First-principles data

rutile SnO2, Rh dopant on a Sn site, charge +1, spin 1, about D2h symmetry, nucleus: Sn with 6 O at 2.05 to 2.14 Å, 3.72 Å from the atom with the most spin, mean of 4 alike
functional: HSE06 hybrid DFT
remark: the isotropic part lacks core polarization
principal ¹¹⁹Sn hyperfine value (smallest in size): 24.5 MHz
principal ¹¹⁹Sn hyperfine value (middle in size): 26.9 MHz
principal ¹¹⁹Sn hyperfine value (largest in size): 27.3 MHz